DFT (r2SCAN) run on N3Ta2Ti2 (I4/mmm) finished: ΔHf = -1.46 eV atom⁻¹
TPSS run on CdNi2Zr (P4/mmm) finished: ΔHf = -0.22 eV atom⁻¹
DFT (r2SCAN) run on ClN2Sr2 (C2/c) finished: ΔHf = -1.38 eV atom⁻¹
optB88-vdW run on F3MoO3Rb3 (R3) finished: ΔHf = -2.80 eV atom⁻¹
DFT (r2SCAN) run on AlGaPt2 (I4/mmm) finished: ΔHf = -0.73 eV atom⁻¹
DFT (LDA) run on AsCsKLi4P (Pmm2) finished: ΔHf = -0.64 eV atom⁻¹
DFT-PBEsol run on In2N5Sc2Y (I4/mmm) finished: ΔHf = -1.07 eV atom⁻¹
DFT-PBEsol run on CoCuSn4 (P4/mmm) finished: ΔHf = -0.07 eV atom⁻¹
hybrid DFT (HSE06) run on Br4Cl2NaTeTl (C2) finished: ΔHf = -0.91 eV atom⁻¹
DFT (LDA) run on Al4S4SeTe (Imm2) finished: ΔHf = -1.03 eV atom⁻¹
LAK run on BiNbO4 (I41/amd) (remark: doubtful: it includes the strain energy of another functional's geometry) finished: ΔHf = -2.32 eV atom⁻¹
DFT-PBEsol run on Co4LuY3 (Cm) finished: ΔHf = -0.19 eV atom⁻¹
DFT-PBEsol run on C3In2N6 (R-3c) finished: ΔHf = 0.02 eV atom⁻¹
DFT-PBEsol run on Ba5Sb2OSe (P4/mmm) finished: ΔHf = -1.63 eV atom⁻¹
DFT-PBEsol run on C2MoTi (R3m) finished: ΔHf = -0.58 eV atom⁻¹
DFT-PBEsol run on WNbGe2 (P-6m2) finished: ΔHf = -0.08 eV atom⁻¹